Simulation summary

Formula; System; Method; Remark; O 1s XPS binding energy shift (initial-state approximation) referenced to the mean of all O sites in the defect-free film [eV]; Initial-state ΔBE(O 1s) vs. the same atom without the defect [eV]
amorphous multicomponent oxide with In, Ga and Zn cations in a mole ratio of 4:2:3; "O atom (bonded to 4 In; 2.34 Å from the defect) at an O vacancy holding one H (charge -1; as H on metal; the missing O was bonded to 2 In and 1 Zn; nearest metals In at 1.7 Å, In at 2.1 Å, Zn at 2.1 Å, In at 3.4 Å and In at 3.5 Å)"; r2SCAN meta-GGA; "not checked against measurements; a learned potential made the glass; metals trap two of the electrons, and in HSE06 such forms are almost never as stable as charge +1; without the cell's charged background, about 0.2 eV higher per unit of positive charge; with the core hole its sign may differ"; 0.29; -0.15